DFT results

- Zr2Sn2S4SeTe3 (Pm), 2 + 2 superlattice: PBEsol average distance from Sn to its 6 nearest neighbors 2.755 Å, average distance from Zr to its 6 nearest neighbors 2.703 Å